Simulation summary

- cubic Ba$_2$PaNpO$_6$ (Fm$\bar{3}$m, No. 225): r2SCAN meta-GGA magnetic moment at the Pa site 0.62 Bohr magnetons, magnetic moment at the Np site 2.67 Bohr magnetons
- BaPa2Se5 (I4/mcm): r2SCAN+rVV10 magnetic moment at the Pa site 0.84 Bohr magnetons
- Ti3MnIr4 (P4/mmm): r2SCAN meta-GGA magnetic moment at the Mn site 3.97 Bohr magnetons, magnetic moment at the Ir site 0.42 Bohr magnetons
- monoclinic ScZrCoSi$_2$ (C2/m, No. 12): r2SCAN meta-GGA magnetic moment at the Zr site -0.03 Bohr magnetons, magnetic moment at the Co site 0.63 Bohr magnetons
- tetragonal Na$_4$PuMo$_4$O$_{16}$ (I4$_1$/a, No. 88): r2SCAN+U magnetic moment at the Pu site 3.61 Bohr magnetons
- monoclinic MnTeSe$_4$ (P2/m, No. 10): r2SCAN+rVV10 magnetic moment at the Mn site 3.43 Bohr magnetons, magnetic moment at the Te site 0.03 Bohr magnetons
- monoclinic UCs3Br6 (P2_1/c): r2SCAN+U magnetic moment at the U site 2.79 Bohr magnetons
- Co2Ni3Ir (C2/m): r2SCAN meta-GGA magnetic moment at the Ir site 0.73 Bohr magnetons